Within r2SCAN+rVV10, the band of the Hf-N stretch of N bonded to two C and Hf (mixed with the rock of CH3 bonded to C; skeletal bend at N bonded to two C and Hf; 3 modes per cell) at the reacting site after the step Si-H* + Hf(NEtMe)4 → Si-Hf(NEtMe)3* + HNEtMe on Si(100)-(2×1), with one H on each dimer atom (1.2 nm² cell) (remark: the product may have lower forms) is found to have a harmonic wavenumber of the band's lowest mode of 573 cm-1 and a harmonic wavenumber of the band's highest mode of 583 cm-1.
Within r2SCAN+rVV10, the band of the bend of OH bonded to Si (mixed with the motion of the slab's own bonds; Si-O stretch of OH bonded to Si; the higher in wavenumber of 2 such; 3 modes per cell) at the reacting site before the step O-H* + HfCl4 → O-HfCl3* + HCl on α-cristobalite SiO2(101) slab bearing 4.9 single silanols (≡Si-OH) per square nanometer of surface (1.6 nm² per periodic cell) (remark: such values missed their lab check in r2SCAN+rVV10) is found to have a harmonic wavenumber of the band's lowest mode of 957 cm-1 and a harmonic wavenumber of the band's highest mode of 982 cm-1.